Computed values

cubic Tl₃LiF₆ [#225] by DFT-r2SCAN => net moment 0.00 μB per atom
monoclinic Co₃NiTlO₈ [#12] by r²SCAN+U => net moment 0.00 μB per atom